Simulation summary

With HSE06 on r2SCAN+rVV10 geometries, we obtain for polar orthorhombic (Pca21) Hf0.5Zr0.5O2 with Ca on 6.25% of the cation sites and compensating vacancies on 3.12% of the O sites (epitaxial constraint: polar phase (111), biaxial strain +2%, orientation of lowest energy for this phase, 1 SQS, Hf15Zr15Ca2O62) (remark: not checked against measurements) an energy difference from the polar Pca2_1 film, E − E_film(Pca2_1) of 0.0 meV per formula unit.

Calculations on ZrO2 + 6.25 at.% In (cation basis), orthorhombic Pbca, antipolar, with 1.56% of O sites empty to balance the dopant charge (epitaxial constraint: polar phase (001), biaxial strain 0%, orientation of lowest energy for this phase, 1 SQS, Zr30In2O63) with DFT-PBEsol (remark: not checked against measurements) yield an energy difference from the polar Pca2_1 film, E − E_film(Pca2_1) of -7.5 meV per formula unit.

With DFT-PBEsol, we obtain for HfO2 + 6.25 at.% Y (cation basis), orthorhombic Pbca, antipolar, with 1.56% of O sites empty to balance the dopant charge (epitaxial constraint: polar phase (111), biaxial strain -1%, orientation of lowest energy for this phase, 1 SQS, Hf30Y2O63) (remark: not checked against measurements) an energy difference from the polar Pca2_1 film, E − E_film(Pca2_1) of -11.1 meV per formula unit.

Calculations on ZrO2 + 6.25 at.% Lu (cation basis), orthorhombic Pbca, antipolar, with 1.56% of O sites empty to balance the dopant charge (epitaxial constraint: polar phase (111), biaxial strain +2%, orientation of lowest energy for this phase, 1 SQS, Zr30Lu2O63) with DFT-PBEsol (remark: not checked against measurements) yield an energy difference from the polar Pca2_1 film, E − E_film(Pca2_1) of -1.9 meV per formula unit.

With r2SCAN+rVV10, we obtain for antipolar orthorhombic (Pbca) HfO2 with Sr on 6.25% of the cation sites and compensating vacancies on 3.12% of the O sites (clamped to the polar phase's (001) plane at +2% biaxial strain, in its own lowest orientation, one quasi-random Hf30Sr2O62 cell) (remark: not checked against measurements) an energy difference from the polar Pca2_1 film, E − E_film(Pca2_1) of -31.5 meV per formula unit.

Calculations on tetragonal (P42/nmc) ZrO2 with La on 6.25% of the cation sites and compensating vacancies on 1.56% of the O sites (clamped to the polar phase's (001) plane at -1% biaxial strain, in its own lowest orientation, one quasi-random Zr30La2O63 cell) with DFT-r2SCAN (remark: the same calculation in r2SCAN+rVV10 missed its lab check) yield an energy difference from the polar Pca2_1 film, E − E_film(Pca2_1) of 5.4 meV per formula unit.

Calculations on ZrO2 + 6.25 at.% Sr (cation basis), orthorhombic Pbca, antipolar, with 3.12% of O sites empty to balance the dopant charge (epitaxial constraint: polar phase (001), biaxial strain +2%, orientation of lowest energy for this phase, 1 SQS, Zr30Sr2O62) with r2SCAN+rVV10 (remark: not checked against measurements) yield an energy difference from the polar Pca2_1 film, E − E_film(Pca2_1) of -27.6 meV per formula unit.

Calculations on polar orthorhombic (Pca21) HfO2 with Sc on 6.25% of the cation sites and compensating vacancies on 1.56% of the O sites (epitaxial constraint: polar phase (111), biaxial strain +2%, orientation of lowest energy for this phase, 1 SQS, Hf30Sc2O63) with DFT-PBEsol (remark: not checked against measurements) yield an energy difference from the polar Pca2_1 film, E − E_film(Pca2_1) of 0.0 meV per formula unit.

Calculations on ZrO2 + 6.25 at.% Nd (cation basis), orthorhombic Pbca, antipolar, with 1.56% of O sites empty to balance the dopant charge (epitaxial constraint: polar phase (111), biaxial strain -2%, orientation of lowest energy for this phase, 1 SQS, Zr30Nd2O63) with HSE06 on r2SCAN+rVV10 geometries (remark: not checked against measurements) yield an energy difference from the polar Pca2_1 film, E − E_film(Pca2_1) of 4.1 meV per formula unit.

Calculations on t-ZrO2:Er (P42/nmc) with 6.25% Er on the cation sublattice and 1.56% charge-compensating V_O on the O sublattice (epitaxial constraint: polar phase (001), biaxial strain 0%, orientation of lowest energy for this phase, 1 SQS, Zr30Er2O63) with DFT-r2SCAN (remark: the same calculation in r2SCAN+rVV10 missed its lab check) yield an energy difference from the polar Pca2_1 film, E − E_film(Pca2_1) of 13.1 meV per formula unit.

With r2SCAN+rVV10, we obtain for polar orthorhombic (Pca21) Hf0.5Zr0.5O2 with Zn on 3.12% of the cation sites and compensating vacancies on 1.56% of the O sites (epitaxial constraint: polar phase (001), biaxial strain +2%, orientation of lowest energy for this phase, 1 SQS, Zr16Hf15ZnO63) (remark: not checked against measurements) an energy difference from the polar Pca2_1 film, E − E_film(Pca2_1) of -14.7 meV per formula unit.

With DFT (LDA), we obtain for monoclinic ZrO2 (P21/c) (polar-phase (011) in-plane lattice, ε∥ = 0%, this phase in its lowest-energy epitaxial orientation) (remark: not checked against measurements) an energy difference from the polar Pca2_1 film, E − E_film(Pca2_1) of 71.3 meV per formula unit.

Calculations on antipolar o-HfO2 (Pbca) with Ti substituted at 12.5% of the cation sites (epitaxial constraint: polar phase (111), biaxial strain +2%, orientation of lowest energy for this phase, 1 SQS, Hf28Ti4O64) with DFT (LDA) (remark: not checked against measurements) yield an energy difference from the polar Pca2_1 film, E − E_film(Pca2_1) of -3.7 meV per formula unit.

With DFT-PBEsol, we obtain for monoclinic HfO2, space group P21/c, doped with indium (6.25% of cation sites) and containing 1.56% compensating oxygen vacancies (epitaxial constraint: polar phase (111), biaxial strain +2%, orientation of lowest energy for this phase, 1 SQS, Hf30In2O63) (remark: not checked against measurements) an energy difference from the polar Pca2_1 film, E − E_film(Pca2_1) of -17.3 meV per formula unit.

Calculations on HfO2 + 12.5 at.% Gd (cation basis), orthorhombic Pbca, antipolar, with 3.12% of O sites empty to balance the dopant charge (epitaxial constraint: polar phase (111), biaxial strain 0%, orientation of lowest energy for this phase, 1 SQS, Hf28Gd4O62) with DFT (LDA) (remark: not checked against measurements) yield an energy difference from the polar Pca2_1 film, E − E_film(Pca2_1) of -3.0 meV per formula unit.

With HSE06 on r2SCAN+rVV10 geometries, we obtain for cerium-doped HfO2, orthorhombic, space group Pbcn (No. 60), 12.5% cation-site doping (epitaxial constraint: polar phase (001), biaxial strain -2%, orientation of lowest energy for this phase, 1 SQS, Hf28Ce4O64) (remark: not checked against measurements) an energy difference from the polar Pca2_1 film, E − E_film(Pca2_1) of -27.9 meV per formula unit.